DFT results

1. Mo(C2H5)F3 adsorbed on Mo(110): rev-vdW-DF2 (remark: this method missed its lab check) ΔEf [Mo(s), CH4(g), HF(g), H2(g) reference] -2.05 eV
2. one N atom replacing one O atom in amorphous In-Ga-Zn oxide (In:Ga:Zn atomic ratio 2:3:1), O position with first-shell Ga at 1.85, 2.02 Å and In at 2.09 Å in the undefected host, EF at the CB minimum, (1/2)N2 and (1/2)O2 as energy references: HISS (remark: a learned potential made the glass; not checked against measurements, and a related check on crystals missed; one site in one model) E^f (q = +1) 5.41 eV